Computed values

PdBi2 (110) surface [#225], t_film = 11.9 Å by r2SCAN+SOC → surface energy 0.4 J/m²
Si11C [#115], neutral vacant silicon site (site 5 of 6), 48-atom cell, Si-rich growth conditions by HSE06 (remark: doubtful: it includes the strain energy of another functional's geometry) → formation energy 3.7 eV
ZnW2Ti3 (110) surface [#123], t_film = 9.0 Å by HSE06 → theoretical band gap 0.0 eV
Ta3WMo2 [P4/mmm] by SevenNet-0 (machine-learned potential) (remark: without LO-TO splitting) → highest zone-center phonon frequency 157 cm⁻¹
Al7Cu2Co5 [#123], zinc at the aluminum position (site 1 of 4), with 7.14% zinc by PBEsol → density of states within about 0.4 eV of the Fermi level 0.417 states/eV per atom
LaYPd2 [P4/mmm], Pt substituting for Pd, 1 in 16 by r2SCAN+rVV10 → substitution energy -0.8 eV
Cd6SSe5 [Cmmm], (010) surface, 16.8 Å film by PET-MAD-S 1.6 (machine-learned potential) → surface energy 0.3 J/m²
Ga6Cu8Ni (10-11) surface [#148], t_film = 11.0 Å by r2SCAN → theoretical band gap 0.0 eV
LiIO3 (10-10) surface [#173], t_film = 18.7 Å by vdW-DF-C09 → electron affinity 3.0 eV
AlGaCu4TiSc [#123], nickel at the copper position, 1/16 substitution by HSE06 → density of states within about 0.4 eV of the Fermi level 0.240 states/eV per atom
AlGa4As4Sb (11-20) surface [#160], t_film = 6.1 Å by HSE06 → surface energy 0.7 J/m²
La2Pd2Cu [Immm], neutral Cu vacancy, 40-atom cell, from the pure elements by PBEsol → formation energy 1.0 eV
Ca4H7F [#215] by TM → mean electron effective mass 0.62 electron masses
Y2CI2 [P-3m1], neutral I vacancy, 45-atom cell by rVV10 → theoretical widest gap near the Fermi level 0.588 eV, theoretical gap between filled and empty levels 0.000 eV
TiPdCuIn [F-43m], neutral In-on-Cu antisite, 32-atom cell by r2SCAN+SOC → density of states within about 0.4 eV of the Fermi level 0.420 states/eV per atom
Cd6Se5Te [#157] by PBEsol → hole mass (harmonic mean over directions) 0.162 m_e, shear modulus (Hill average) 14.90 GPa, Young's modulus (Hill average) 40.71 GPa, elastic constant C11 71.56 GPa, elastic constant C12 43.08 GPa